DFT results

crystal  space group  case  functional  result
MnP-type RuAs  -  -2% [001] uniaxial strain  r²SCAN  first-shell As bond distance (max.) 2.567 Å; average strain perpendicular to the loading direction 0.907 %
ordered Cd0.8Zn0.2S0.6Se0.4  R3m, rhombohedral  (0001) in-plane biaxial strain of +0.8%  r²SCAN  CBM effective mass 0.13 m0
Ge1 S1  -  two-dimensional crystal  GGA-PBE  unit-cell parameter a 3.652 Å; b-axis lattice constant 4.500 Å; nearest-neighbor distance averaged over all atoms 2.422 Å; thickness d from the bottommost to the topmost atom 2.551 Å
N2 Si1 Zn1  R-3m, rhombohedral  (0001) in-plane biaxial strain of -2%  SevenNet-l3i5 (machine-learned potential)  cell volume per atom 8.6 A^3/atom